Simulation summary

formula	symmetry	case	method	remark	result
MgAl4O7	C2/c, No. 15	electron carriers	HSE06 with spin–orbit coupling	-	absolute Seebeck coefficient S(T = 300 K) at doping level N = 1e+18 cm⁻³ -378 μV K⁻¹; absolute Seebeck coefficient S(T = 300 K) at doping level N = 1e+19 cm⁻³ -190 μV K⁻¹; absolute Seebeck coefficient S(T = 300 K) at doping level N = 1e+20 cm⁻³ -57 μV K⁻¹
Ba3In2(PO4)4	P21/c, No. 14	hole carriers	r2SCAN with spin–orbit coupling	The holes are so heavy that they may hop rather than move in bands, which the calculation assumes	absolute Seebeck coefficient S(T = 300 K) at doping level N = 1e+18 cm⁻³ 726 μV K⁻¹; absolute Seebeck coefficient S(T = 300 K) at doping level N = 1e+19 cm⁻³ 528 μV K⁻¹; absolute Seebeck coefficient S(T = 300 K) at doping level N = 1e+20 cm⁻³ 330 μV K⁻¹; absolute Seebeck coefficient S(T = 300 K) at doping level N = 1e+21 cm⁻³ 133 μV K⁻¹